Q: What does PBEsol give for LaS3Yb (Cmcm, #63)?
A: The Debye temperature Θ_D from the average sound velocity is 298.6 K.

Task: estimate the PBEsol result for Ta5Co (C2/m).
Answer: Debye temperature Θ_D from the average sound velocity 286.0 K

Task: estimate the PBEsol result for Ba2SrAg (R3m).
Answer: Debye temperature Θ_D from the average sound velocity 89.39 K

Task: estimate the PBEsol result for Ga5Sb3Se3 (Pmm2, #25).
Answer: Debye temperature Θ_D from the average sound velocity 207.3 K

Task: estimate the PET-MAD-S 1.6 (machine-learned potential) result for LaY2Lu3N6 (C2/m).
Answer: Debye temperature Θ_D from the average sound velocity 498.8 K

Q: What does HSE06 give for AgAlSeTe (I212121, #24)?
A: The Debye temperature Θ_D from the average sound velocity is 206.7 K.

Q: What does PBEsol give for AlCuNbNi (I-4m2, #119)?
A: The Debye temperature Θ_D from the average sound velocity is 381.7 K.

Q: What does PBEsol give for Ca2Hf3O8 (C2/m, #12)?
A: The Debye temperature Θ_D from the average sound velocity is 392.3 K.

Task: estimate the PBEsol result for Ag2CoF6Pd (P-1, #2).
Answer: Debye temperature Θ_D from the average sound velocity 246.7 K

Q: What does PBEsol give for Ga2Mg3Rh (Immm, #71)?
A: The Debye temperature Θ_D from the average sound velocity is 290.7 K.

Task: estimate the LDA result for ZrTe2 (C2/m).
Answer: Debye temperature Θ_D from the average sound velocity 251.1 K

Task: estimate the PBEsol result for MgCd2Zn2Se5 (R3m).
Answer: Debye temperature Θ_D from the average sound velocity 218.2 K

Task: estimate the PBEsol result for Au2Cl2Se (P-1, #2).
Answer: Debye temperature Θ_D from the average sound velocity 115.2 K

Task: estimate the PBEsol result for LaLi2NaP2 (P-3m1, #164).
Answer: Debye temperature Θ_D from the average sound velocity 439.7 K

Task: estimate the PET-MAD-S 1.6 (machine-learned potential) result for C2Ge3Si4Sn (Imm2, #44).
Answer: Debye temperature Θ_D from the average sound velocity 474.0 K

Task: estimate the PBEsol result for AgAlCd2Se4 (I-42m, #121).
Answer: Debye temperature Θ_D from the average sound velocity 200.0 K